## hexagonal K4MgCdSn2 (space group #187), (11-20) slab, 5.2 Å film
HSE12s results
ionization energy: 2.58 eV

## orthorhombic Rh2B (space group #58), (001) slab, 9.4 Å film
BLYP results
remark: doubtful: it includes the strain energy of another functional's geometry
surface energy: 1.81 J/m2

## monoclinic BaLaCuS3 (space group #11)
PBEsol results
mean electron effective mass: 0.63 m_e

## cubic LiHfPtAl (space group #216)
r2SCAN-L results
computed widest gap near the Fermi level: 1.422 eV
computed gap between filled and empty levels: 1.422 eV

## CaCu2P2 (space group P4/nmm), (100) surface, 7.9 Å film
r²SCAN results
work function: 4.30 eV

## tetragonal TiRu5Al4 (space group #123)
HSE06 results
remark: doubtful: it includes the strain energy of another functional's geometry
formation energy: -0.88 eV/atom

## Be2Zn4TeSe5 (space group Cm)
PET-OMAD-S+D3(BJ) (machine-learned potential) results
transverse speed of sound in a polycrystal: 2.402 km/s
elastic Debye temperature: 290.8 K

## orthorhombic Ta3Al (space group #63), (001) slab, 4.7 Å film
PBEsol results
density of states within about 0.2 eV of the Fermi level: 1.209 states/eV per atom